Simulation summary

Compound & Space group & Theory & Calculated electronic band gap [eV] \\
\hline
sodium hexafluoroaluminate (Na3AlF6) & R3 & HSE06 hybrid DFT & 9.20 \\